DFT results

O-deficient site (V_O) with added H close to the a-Al2O3/a-InGaZnO4 interface, depth in a-Al2O3 = 0.4 Å, relative to interface 2
functional: hybrid DFT (HSE06)
remark: one site in one model; includes a wider rearrangement of the stack; an unsure charge correction; a lower structure may be missing; the passivant doesn't stay bonded at the defect; binding against interstitial H probably comes from the glass's unlike sites, not an attraction; not checked against measurements
binding energy (positive if bound) relative to interstitial H 5.2 Å into the amorphous Al2O3 (Fermi level at mid-gap of amorphous InGaZnO4): 0.68 eV